Relaxed structures from a DFT study of interstitial N near the interface of SiO2 on Si3N4

They can include metastable forms and reference structures, such as a clean host or a free molecule. Learned potentials proposed many of the starting structures, and made any amorphous part.

A periodic cell (H11N82O75Si97, charge -1), relaxed in r2SCAN:
265
Lattice="11.3 0 0 0 11.3 0 0.0291 0.0511 25.4063" pbc="T T T"
O 6.286 10.116 0.11
Si 6.85 8.591 0.214
N 1.776 6.427 0.318
Si 3.2 9.705 0.274
O 10.478 10.565 0.339
O 9.006 5.858 0.356
N 10.706 7.842 0.422
Si 9.628 2.227 0.684
O 4.971 5.903 0.794
N 4.172 8.341 0.789
N 1.662 9.243 0.85
O 11.09 2.916 0.894
Si 1.157 1.985 1.045
Si 6.109 4.788 1.095
N 3.768 11.124 1.057
N 8.308 3.085 1.288
Si 3.472 3.806 1.328
Si 5.503 10.898 1.258
Si 10.002 6.593 1.404
N 6.266 1.023 1.605
O 2.551 2.515 1.674
N 5.082 3.497 1.73
N 9.259 0.856 1.84
N 6.617 7.943 1.806
Si 10.613 11.111 1.899
N 11.202 5.492 1.994
Si 1.525 6.113 1.951
Si 7.772 1.584 2.076
N 0.668 0.871 2.219
N 2.715 4.947 2.33
N 7.105 5.273 2.432
Si 5.021 8.398 2.354
Si 1.307 9.18 2.56
Si 5.519 2.14 2.723
Si 8.039 3.884 2.799
N 5.199 10.04 2.772
Si 7.394 6.922 2.948
N 9.149 7.105 2.887
H 10.274 9.029 2.936
N 10.985 9.75 2.858
Si 3.752 11.01 2.87
N 1.488 7.532 3.049
N 7.075 2.536 3.407
Si 10.98 4.621 3.459
H 3.636 6.864 3.475
N 2.379 10.178 3.499
N 4.309 1.254 3.625
N 0.878 3.431 3.74
N 9.488 3.856 3.735
N 4.41 7.478 3.679
Si 0.708 1.7 3.835
Si 2.385 4.245 3.857
H 9.725 1.873 4.121
N 10.47 1.288 4.464
Si 9.67 6.743 4.538
N 11.172 6.014 4.628
N 6.837 7.39 4.57
N 2.426 5.678 4.724
Si 1.357 6.933 4.715
N 1.97 1.149 4.888
N 3.437 3.533 4.998
Si 3.534 1.868 5.11
N 8.461 5.577 5.124
Si 1.9 10.725 5.098
H 7.417 2.469 5.232
Si 5.254 7.218 5.157
Si 9.041 4.035 5.461
N 0.343 10.438 5.693
Si 10.306 0.347 5.828
N 9.286 7.814 5.845
Si 7.805 6.874 5.923
N 8.08 2.725 5.97
Si 3.31 5.01 5.97
N 4.876 5.679 6.016
N 1.868 7.732 6.187
N 3.099 10.174 6.221
N 8.949 10.71 6.305
H 10.892 4.99 6.351
H 5.57 10.696 6.435
N 5.086 8.294 6.542
N 10.215 4.289 6.629
N 4.201 1.555 6.677
Si 3.374 8.556 6.779
Si 9.338 9.112 6.921
Si 4.298 11.155 6.986
N 10.776 0.885 7.355
N 2.267 5.223 7.37
Si 5.808 5.295 7.435
N 7.021 6.579 7.393
Si 0.396 10.677 7.405
Si 7.5 2.508 7.574
N 6.092 3.574 7.648
Si 1.821 6.855 7.747
N 7.736 9.182 7.77
Si 8.027 10.927 7.794
N 6.831 0.893 7.929
Si 6.359 8.167 7.853
N 10.806 9.321 7.981
Si 4.696 2.585 8.082
N 1.665 0.233 8.178
Si 10.289 3.803 8.234
N 0.614 3.168 8.274
N 3.169 7.756 8.313
Si 0.555 1.506 8.507
N 8.964 2.735 8.51
Si 1.964 4.098 8.624
N 4.235 10.872 8.705
N 4.903 5.589 8.836
N 3.29 3.144 8.857
N 0.607 7.039 8.974
Si 5.679 0.406 9.241
N 8.932 11.202 9.226
Si 4.303 7.071 9.426
Si 0.283 8.698 9.38
N 10.235 4.909 9.543
N 5.646 8.171 9.452
Si 2.616 11.028 9.498
H 5.237 5.016 9.603
Si 9.439 1.518 9.654
N 5.12 1.905 9.695
H 9.34 4.982 10.004
N 1.703 9.639 9.984
N 11.129 1.339 10.079
N 1.69 4.874 10.145
Si 0.24 5.802 10.188
N 6.488 10.673 10.285
Si 3.582 2.338 10.4
N 2.467 1.046 10.676
Si 8.055 11.233 10.687
Si 5.91 9.162 10.833
N 8.317 1.649 10.941
N 10.889 8.803 10.942
N 3.836 6.565 11.005
H 8.799 7.127 10.995
Si 2.905 5.098 11.319
Si 0.678 1.052 11.625
Si 1.126 9.394 11.6
N 3.665 3.563 11.654
N 11.153 6.337 11.806
Si 9.957 7.623 11.754
O 7.101 8.809 11.92
N 4.522 9.188 11.881
Si 3.737 7.706 12.294
N 8.705 10.886 12.265
N 2.039 8.138 12.435
Si 8.934 1.338 12.493
N 10.53 1.893 12.539
N 0.86 10.807 12.474
O 2.207 5.537 12.731
O 5.615 4.771 12.9
Si 1.128 6.738 12.902
Si 7.474 10.01 13.007
N 6.108 11.118 13.032
Si 4.475 3.613 13.2
O 1.487 1.621 13.274
N 9.576 8.213 13.316
Si 4.643 10.269 13.265
O 3.351 11.176 13.347
H 10.148 9.028 13.525
O 7.902 1.803 13.685
O 5.256 2.29 13.672
N 4.616 7.084 13.734
Si 0.091 2.356 13.879
Si 5.965 6 13.896
O 7.417 6.783 13.913
Si 1.828 11.226 13.942
Si 6.409 1.213 13.978
O 0.664 3.84 14.216
O 3.428 3.966 14.434
O 0.749 7.085 14.447
Si 8.395 7.966 14.523
N 7.589 9.485 14.649
O 1.452 9.763 14.78
N 4.861 9.58 14.86
O 10.58 1.761 15.145
Si 2.005 3.707 15.175
Si 4.453 7.973 15.211
O 6.097 5.184 15.306
Si 1.447 8.257 15.37
O 6.35 0.564 15.487
N 2.069 0.728 15.567
Si 6.291 10.212 15.595
O 2.954 7.792 15.739
O 1.917 2.189 15.764
O 9.087 7.727 15.969
O 5.488 7.398 16.354
O 1.594 4.641 16.469
Si 10.429 1.78 16.748
Si 6.213 5.98 16.703
O 10.34 5.627 16.826
O 0.698 8.158 16.814
O 8.867 1.562 17.083
Si 1.636 0.42 17.213
Si 9.216 6.711 17.219
O 6.242 9.895 17.193
O 7.708 6.108 17.316
O 0.032 0.613 17.387
O 10.879 3.178 17.391
Si 0.212 4.65 17.369
O 2.019 10.226 17.711
O 5.418 5.097 17.761
O 2.356 1.475 18.23
Si 1.145 8.951 18.155
O 4.754 2.714 18.289
Si 8.043 1.751 18.449
O 7.327 3.212 18.483
Si 5.896 10.72 18.542
O 4.434 0.081 18.611
O 6.914 0.645 18.622
Si 5.841 3.844 18.676
O 9.597 7.35 18.681
O 11.07 9.485 18.82
Si 3.815 1.546 18.891
O 0.463 5.082 18.906
O 1.988 8.025 19.192
Si 9.914 8.668 19.583
O 9.064 1.465 19.672
O 8.52 9.453 19.756
O 6.016 9.802 19.882
O 5.794 4.483 20.161
O 3.833 6.386 20.236
O 3.734 1.936 20.465
Si 0.653 4.844 20.489
Si 2.481 7.248 20.525
O 1.728 3.645 20.632
Si 7.331 9.752 20.823
O 1.308 6.235 21.043
Si 4.847 5.424 21.075
O 10.5 8.582 21.113
Si 8.959 0.899 21.185
O 10.575 4.426 21.287
Si 3.038 3.064 21.379
O 7.657 11.232 21.452
O 10.229 11.256 21.526
O 2.86 8.314 21.703
O 3.957 4.318 21.866
O 8.93 2.28 22.041
O 5.773 6.344 22.019
O 7.185 8.603 21.962
Si 10.809 9.859 22.102
O 1.101 10.149 22.278
Si 9.988 3.44 22.471
O 2.585 2.308 22.715
Si 6.771 7.3 22.86
Si 2.169 9.115 22.92
O 11.242 2.598 23.025
O 8.083 6.432 23.278
O 10.126 9.458 23.506
Si 1.397 2.843 23.645
O 9.272 4.235 23.695
O 1.464 4.524 23.711
O 1.243 8.086 23.77
O 3.659 6.483 23.982
O 3.191 9.766 24.019
Si 8.314 5.309 24.44
N 6.084 7.737 24.371
Si 2.519 5.441 24.559
H 9.507 1.766 24.733
O 1.532 1.82 24.898
O 6.894 4.742 25.028
Si 4.674 7.127 25.118
Si 9.945 9.248 25.09
O 3.35 4.194 25.181
O 8.424 8.847 25.324
Si 1.059 7.954 25.366

A periodic cell (H11N82O75Si97, charge -2, net moment 1 μB), relaxed in r2SCAN:
265
Lattice="11.3 0 0 0 11.3 0 0.0291 0.0511 25.4063" pbc="T T T"
O 6.302 10.119 0.108
Si 6.86 8.591 0.216
N 1.792 6.437 0.316
Si 3.212 9.718 0.281
O 10.485 10.567 0.346
O 9.001 5.888 0.356
N 10.721 7.847 0.427
Si 9.647 2.233 0.689
O 4.975 5.914 0.811
N 4.183 8.351 0.796
O 11.11 2.922 0.889
N 1.675 9.255 0.855
Si 1.173 1.986 1.033
Si 6.116 4.801 1.11
N 3.789 11.134 1.057
N 8.328 3.093 1.288
Si 3.487 3.807 1.319
Si 5.524 10.905 1.257
Si 10.018 6.597 1.405
N 6.29 1.031 1.598
O 2.573 2.511 1.651
N 5.097 3.503 1.73
N 6.635 7.946 1.808
N 9.282 0.865 1.851
Si 1.543 6.119 1.95
Si 10.633 11.116 1.906
N 11.22 5.493 1.984
Si 7.793 1.593 2.079
N 0.687 0.876 2.214
N 2.728 4.946 2.319
N 7.124 5.278 2.439
Si 5.041 8.405 2.36
Si 1.329 9.186 2.568
Si 5.54 2.145 2.72
Si 8.062 3.889 2.804
N 5.223 10.048 2.77
N 9.175 7.104 2.889
N 11.006 9.756 2.865
Si 3.774 11.017 2.871
Si 7.421 6.928 2.95
N 1.513 7.535 3.048
H 10.295 9.037 2.957
N 7.095 2.542 3.406
Si 11.009 4.618 3.452
H 3.67 6.868 3.493
N 2.403 10.185 3.496
N 4.333 1.258 3.613
N 0.91 3.43 3.732
N 9.518 3.853 3.726
N 4.443 7.487 3.688
Si 0.74 1.7 3.842
Si 2.415 4.247 3.853
H 9.755 1.85 4.151
N 10.515 1.286 4.494
Si 9.71 6.737 4.539
N 11.212 6.009 4.618
N 6.878 7.387 4.57
N 2.47 5.682 4.712
Si 1.397 6.932 4.718
N 2.009 1.153 4.883
N 3.475 3.535 4.983
Si 3.571 1.87 5.107
N 8.508 5.568 5.134
Si 1.941 10.729 5.108
H 7.473 2.447 5.246
Si 5.296 7.223 5.164
Si 9.092 4.022 5.463
N 0.393 10.444 5.713
N 9.328 7.816 5.835
Si 10.366 0.358 5.877
Si 7.851 6.873 5.922
N 8.152 2.699 5.968
Si 3.354 5.009 5.962
N 4.921 5.678 6.003
N 1.911 7.728 6.186
N 3.156 10.169 6.2
H 5.643 10.718 6.288
N 9.012 10.708 6.331
H 10.962 4.952 6.356
N 5.137 8.299 6.541
N 4.265 1.549 6.649
N 10.283 4.247 6.617
Si 3.421 8.558 6.783
Si 9.394 9.104 6.926
Si 4.397 11.14 6.925
N 10.832 0.866 7.416
N 2.304 5.204 7.351
Si 5.866 5.283 7.417
N 7.068 6.578 7.384
Si 0.451 10.662 7.432
Si 7.564 2.484 7.576
N 6.161 3.567 7.605
Si 1.869 6.838 7.744
N 7.8 9.173 7.785
Si 8.109 10.919 7.833
N 6.901 0.864 7.901
Si 6.415 8.167 7.856
N 10.851 9.301 7.98
Si 4.763 2.58 8.058
N 1.72 0.199 8.206
Si 10.353 3.758 8.228
N 0.677 3.123 8.276
N 3.22 7.736 8.303
N 9.014 2.712 8.53
Si 0.62 1.469 8.599
Si 2.023 4.066 8.61
N 4.342 10.811 8.624
N 3.369 3.141 8.841
N 4.962 5.574 8.812
N 0.646 7.019 8.953
Si 5.74 0.381 9.207
N 8.976 11.212 9.287
Si 4.361 7.052 9.414
N 5.703 8.152 9.445
Si 0.327 8.673 9.379
N 10.28 4.891 9.51
Si 2.725 10.983 9.491
N 5.23 1.905 9.633
H 5.269 4.984 9.577
Si 9.479 1.532 9.731
H 9.402 4.911 10.008
N 1.747 9.605 9.981
N 1.736 4.864 10.108
N 11.173 1.38 10.177
Si 0.281 5.778 10.164
N 6.521 10.665 10.295
Si 3.685 2.28 10.38
N 2.712 0.94 10.622
Si 8.075 11.249 10.741
Si 5.945 9.142 10.831
N 10.902 8.782 10.929
N 8.356 1.66 11.009
N 3.891 6.53 10.974
H 8.81 7.111 11
Si 2.966 5.053 11.266
N 3.718 3.533 11.624
Si 1.129 9.388 11.585
Si 0.52 1.125 11.833
N 11.17 6.306 11.771
Si 9.977 7.597 11.753
O 7.123 8.8 11.933
N 4.553 9.112 11.861
Si 3.734 7.649 12.273
N 8.667 10.894 12.332
N 2.03 8.091 12.409
N 0.797 10.791 12.494
Si 8.888 1.349 12.613
O 2.282 5.53 12.662
N 10.474 1.827 12.763
Si 1.143 6.657 12.875
O 1.482 1.89 12.976
O 5.59 4.702 12.96
Si 7.432 10.01 13.03
N 6.045 11.093 13.043
Si 4.384 3.593 13.243
Si 4.619 10.188 13.244
N 9.593 8.156 13.335
O 3.249 10.963 13.258
H 10.179 8.955 13.571
O 7.759 1.817 13.709
N 4.598 7.041 13.739
O 5.102 2.239 13.751
Si 5.946 5.953 13.916
O 7.396 6.746 13.908
Si 1.781 10.855 13.941
Si 6.295 1.192 14.006
Si 0.215 2.471 14.03
O 0.561 4.126 14.053
O 3.353 4.051 14.462
O 0.792 6.86 14.456
Si 8.368 7.936 14.513
O 1.311 9.422 14.661
N 7.543 9.449 14.656
N 4.814 9.533 14.862
Si 1.835 3.957 15.1
O 10.317 2.171 15.175
Si 4.424 7.924 15.212
O 6.088 5.172 15.347
N 1.967 0.319 15.423
O 1.431 2.426 15.416
Si 1.417 8.019 15.418
O 6.272 0.518 15.507
Si 6.24 10.17 15.608
O 2.95 7.684 15.799
O 9.022 7.72 15.984
O 5.474 7.401 16.363
O 1.501 4.82 16.481
Si 10.365 1.948 16.746
Si 6.17 5.982 16.731
O 10.238 5.628 16.865
O 0.685 8.057 16.868
Si 1.543 0.448 17.032
O 8.822 1.649 17.145
O 6.2 9.884 17.218
O 11.259 0.703 17.26
Si 9.139 6.726 17.25
Si 0.158 4.724 17.422
O 7.64 6.124 17.386
O 10.883 3.237 17.584
O 1.896 10.285 17.706
O 5.354 5.118 17.791
O 2.368 1.547 17.935
Si 1.087 8.981 18.148
O 4.75 2.719 18.262
Si 7.995 1.78 18.493
Si 5.842 10.745 18.542
O 4.372 0.091 18.583
O 6.86 0.67 18.635
O 7.291 3.247 18.559
Si 5.8 3.863 18.691
O 9.514 7.374 18.711
Si 3.739 1.568 18.76
O 10.985 9.504 18.774
O 0.416 5.246 18.941
O 1.935 8.104 19.236
Si 9.855 8.702 19.58
O 9.002 1.468 19.724
O 8.471 9.498 19.78
O 5.96 9.849 19.905
O 5.736 4.499 20.177
O 3.787 6.427 20.242
O 3.552 1.958 20.334
Si 0.587 4.933 20.508
Si 2.443 7.301 20.541
O 1.621 3.697 20.621
Si 7.277 9.781 20.841
Si 4.785 5.442 21.074
O 1.279 6.294 21.1
O 10.476 8.625 21.1
Si 8.911 0.916 21.231
Si 2.942 3.08 21.307
O 10.515 4.492 21.314
O 7.614 11.244 21.51
O 10.192 11.285 21.574
O 2.863 8.357 21.718
O 3.873 4.32 21.822
O 5.722 6.341 22.036
O 7.137 8.604 21.957
O 8.894 2.306 22.079
Si 10.788 9.882 22.109
O 1.081 10.174 22.291
Si 9.959 3.47 22.482
O 2.537 2.307 22.655
Si 6.739 7.298 22.855
Si 2.162 9.151 22.929
O 11.22 2.627 23.02
O 8.057 6.43 23.265
O 10.123 9.453 23.513
Si 1.384 2.85 23.625
O 9.268 4.252 23.727
O 1.468 4.528 23.718
O 1.25 8.11 23.779
O 3.667 6.49 23.987
O 3.191 9.797 24.027
Si 8.305 5.33 24.448
N 6.084 7.739 24.378
Si 2.528 5.444 24.558
H 9.525 1.764 24.74
O 1.536 1.827 24.878
O 6.891 4.755 25.04
Si 4.676 7.133 25.129
Si 9.954 9.248 25.097
O 3.373 4.201 25.171
O 8.434 8.843 25.329
Si 1.074 7.966 25.373

A periodic cell (H11N82O75Si97, charge -1, net moment 2 μB), relaxed in r2SCAN:
265
Lattice="11.3 0 0 0 11.3 0 0.0291 0.0511 25.4063" pbc="T T T"
O 6.292 10.118 0.111
Si 6.854 8.591 0.212
N 1.782 6.432 0.318
Si 3.206 9.714 0.28
O 9.005 5.87 0.356
N 10.712 7.848 0.427
O 10.48 10.567 0.35
Si 9.638 2.231 0.69
O 4.969 5.911 0.811
N 4.177 8.347 0.795
O 11.101 2.919 0.893
N 1.669 9.251 0.857
Si 1.167 1.986 1.039
Si 6.109 4.798 1.109
N 3.779 11.13 1.063
N 8.318 3.089 1.292
Si 3.48 3.806 1.328
Si 5.515 10.902 1.26
Si 10.011 6.595 1.402
N 6.28 1.027 1.609
O 2.561 2.514 1.669
N 5.089 3.501 1.738
N 6.628 7.946 1.807
N 9.274 0.863 1.855
Si 10.624 11.115 1.908
N 11.212 5.494 1.993
Si 1.535 6.117 1.951
Si 7.785 1.588 2.084
N 0.679 0.877 2.222
N 2.723 4.948 2.329
N 7.115 5.278 2.441
Si 5.033 8.403 2.356
Si 1.319 9.185 2.567
Si 5.532 2.144 2.727
Si 8.05 3.888 2.803
N 5.212 10.044 2.775
Si 7.411 6.928 2.947
N 9.165 7.108 2.888
H 10.288 9.033 2.941
N 10.998 9.756 2.871
Si 3.765 11.014 2.874
N 1.503 7.535 3.05
N 7.088 2.541 3.415
Si 10.996 4.622 3.458
H 3.661 6.863 3.487
N 2.392 10.183 3.506
N 4.324 1.257 3.628
N 0.896 3.436 3.745
N 9.504 3.857 3.734
N 4.429 7.485 3.687
Si 0.729 1.705 3.84
Si 2.403 4.25 3.859
H 9.743 1.861 4.135
N 10.498 1.296 4.489
Si 9.694 6.747 4.536
N 11.195 6.016 4.629
N 6.864 7.397 4.571
N 2.454 5.685 4.722
Si 1.382 6.936 4.715
N 1.992 1.157 4.895
N 3.46 3.538 4.997
Si 3.557 1.872 5.112
N 8.489 5.58 5.13
Si 1.925 10.733 5.107
Si 5.284 7.226 5.158
H 7.444 2.456 5.257
Si 9.063 4.033 5.46
N 0.372 10.451 5.717
N 9.311 7.826 5.841
Si 10.341 0.364 5.861
Si 7.834 6.88 5.921
N 8.117 2.717 5.984
Si 3.344 5.017 5.963
N 4.913 5.681 6.01
N 1.897 7.739 6.186
N 3.135 10.181 6.219
N 8.988 10.723 6.341
H 10.918 4.981 6.35
H 5.621 10.708 6.396
N 5.121 8.301 6.545
N 10.242 4.276 6.623
N 4.241 1.557 6.673
Si 3.407 8.563 6.777
Si 9.37 9.115 6.927
Si 4.353 11.153 6.967
N 10.808 0.884 7.4
N 2.305 5.23 7.363
Si 5.848 5.296 7.427
N 7.056 6.587 7.392
Si 0.426 10.678 7.428
Si 7.545 2.501 7.593
N 6.135 3.574 7.65
Si 1.854 6.861 7.746
N 7.784 9.188 7.802
Si 8.089 10.932 7.843
N 6.881 0.884 7.944
Si 6.401 8.175 7.856
N 10.829 9.324 7.995
Si 4.735 2.586 8.078
N 1.697 0.227 8.199
Si 10.325 3.791 8.226
N 0.654 3.165 8.252
N 3.2 7.765 8.311
Si 0.601 1.513 8.541
N 9.005 2.724 8.542
Si 2.001 4.095 8.607
N 4.291 10.85 8.684
N 4.939 5.592 8.822
N 3.326 3.138 8.856
N 0.634 7.043 8.968
Si 5.721 0.397 9.239
N 8.976 11.233 9.294
Si 4.342 7.076 9.413
N 5.687 8.175 9.449
Si 0.301 8.692 9.389
N 10.267 4.904 9.524
Si 2.676 10.997 9.486
H 5.273 5.024 9.593
Si 9.501 1.546 9.73
N 5.165 1.899 9.681
H 9.366 4.995 9.971
N 1.723 9.634 9.995
N 1.717 4.873 10.116
N 11.202 1.413 10.154
Si 0.267 5.796 10.169
N 6.524 10.684 10.312
Si 3.635 2.325 10.399
N 2.561 0.994 10.658
Si 8.085 11.262 10.745
Si 5.942 9.155 10.838
N 8.391 1.686 11.027
N 3.875 6.551 10.976
H 8.8 7.137 11.016
N 10.895 8.804 10.953
Si 2.952 5.08 11.266
Si 0.876 1.096 11.64
N 3.709 3.56 11.634
Si 1.129 9.384 11.601
N 11.158 6.322 11.779
Si 9.968 7.613 11.771
O 7.125 8.818 11.94
N 4.548 9.133 11.871
Si 3.739 7.661 12.282
N 8.675 10.904 12.344
N 2.029 8.098 12.419
N 0.872 10.825 12.493
Si 8.87 1.335 12.624
N 10.518 1.81 12.717
O 2.263 5.536 12.664
O 1.53 1.994 12.883
O 5.621 4.726 12.929
Si 1.133 6.667 12.88
Si 7.434 10.016 13.045
N 6.054 11.108 13.053
Si 4.415 3.629 13.239
Si 4.634 10.194 13.263
O 3.274 10.995 13.305
N 9.598 8.174 13.353
H 10.2 8.955 13.604
O 7.776 1.816 13.738
O 5.122 2.267 13.748
N 4.608 7.046 13.733
Si 5.967 5.968 13.906
O 7.409 6.77 13.907
Si 6.294 1.202 14.027
Si 0.345 2.477 14.012
Si 1.805 10.804 13.978
O 0.555 4.137 14.078
O 3.391 4.119 14.449
O 0.788 6.848 14.462
Si 8.377 7.95 14.534
O 1.29 9.393 14.666
N 7.551 9.465 14.668
N 4.825 9.527 14.87
O 10.465 1.899 15.069
Si 1.881 4.004 15.095
Si 4.436 7.916 15.216
O 1.543 2.443 15.339
O 6.112 5.168 15.324
N 1.927 0.297 15.444
Si 1.418 7.99 15.436
O 6.261 0.522 15.52
Si 6.245 10.17 15.624
O 2.958 7.676 15.79
O 9.028 7.738 16.002
O 5.485 7.382 16.356
O 1.534 4.841 16.474
Si 10.397 1.855 16.68
Si 6.187 5.962 16.721
O 10.257 5.641 16.838
O 0.692 8.029 16.881
Si 1.564 0.404 17.076
O 8.844 1.62 17.07
O 6.208 9.86 17.22
O 11.283 0.668 17.317
Si 9.152 6.723 17.256
O 10.892 3.219 17.382
Si 0.162 4.713 17.379
O 7.657 6.111 17.373
O 1.927 10.24 17.715
O 5.371 5.085 17.765
O 2.392 1.523 17.935
Si 1.104 8.943 18.169
O 4.768 2.7 18.273
Si 8.026 1.757 18.44
O 7.318 3.223 18.503
Si 5.863 10.729 18.545
O 4.393 0.075 18.577
O 6.891 0.649 18.591
Si 5.829 3.842 18.679
O 9.536 7.348 18.719
Si 3.761 1.548 18.773
O 11.007 9.475 18.788
O 0.394 5.149 18.921
O 1.963 8.064 19.232
Si 9.869 8.677 19.593
O 9.034 1.449 19.67
O 8.482 9.469 19.77
O 5.977 9.839 19.905
O 5.782 4.49 20.16
O 3.81 6.397 20.242
O 3.566 1.921 20.345
Si 0.596 4.889 20.497
Si 2.464 7.264 20.545
O 1.643 3.666 20.614
Si 7.295 9.766 20.839
Si 4.818 5.416 21.068
O 1.285 6.258 21.065
O 10.482 8.603 21.113
Si 8.937 0.904 21.188
Si 2.961 3.053 21.313
O 10.527 4.468 21.309
O 7.638 11.239 21.477
O 10.215 11.271 21.537
O 2.865 8.322 21.723
O 3.91 4.285 21.806
O 8.911 2.293 22.036
O 5.74 6.323 22.035
O 7.147 8.597 21.96
Si 10.8 9.875 22.105
O 1.094 10.158 22.278
Si 9.963 3.453 22.476
O 2.544 2.296 22.664
Si 6.747 7.29 22.857
Si 2.166 9.132 22.927
O 11.222 2.615 23.027
O 8.065 6.427 23.274
O 10.127 9.469 23.512
Si 1.387 2.843 23.628
O 9.254 4.231 23.715
O 1.472 4.522 23.71
O 1.243 8.102 23.779
O 3.663 6.482 23.987
O 3.189 9.784 24.027
Si 8.304 5.317 24.447
N 6.08 7.735 24.376
Si 2.522 5.44 24.56
H 9.513 1.761 24.742
O 1.539 1.827 24.887
O 6.887 4.749 25.041
Si 4.673 7.129 25.126
Si 9.949 9.251 25.094
O 3.361 4.197 25.181
O 8.428 8.846 25.323
Si 1.066 7.962 25.373
